r2SCAN predicts that ZrHfAsP (P63mc, No. 186) has a resistivity × MFP, worst axis of 44.4 ×10⁻¹⁶ Ω m². r2SCAN gives GaZrMg14 (Amm2, No. 38) a resistivity × MFP, worst axis of 20.2 ×10⁻¹⁶ Ω m². r2SCAN gives YHf2Ga9 (P4/mmm) a resistivity × MFP, worst axis of 13.9 ×10⁻¹⁶ Ω m². r2SCAN gives Ga3CuNi6 (P21/m, No. 11) a resistivity × MFP, worst axis of 18.1 ×10⁻¹⁶ Ω m². r2SCAN predicts that Rh9HfSc2 (P4/mmm, No. 123) has a resistivity × MFP, worst axis of 8.89 ×10⁻¹⁶ Ω m². r2SCAN gives MgNi2Si2 (I4/mmm) a resistivity × MFP, worst axis of 10.7 ×10⁻¹⁶ Ω m². r2SCAN gives InMg3 (P63/mmc, No. 194) a resistivity × MFP, worst axis of 10.9 ×10⁻¹⁶ Ω m². r2SCAN predicts that NiCo3La2P4 (P-4m2, No. 115) has a resistivity × MFP, worst axis of 103 ×10⁻¹⁶ Ω m².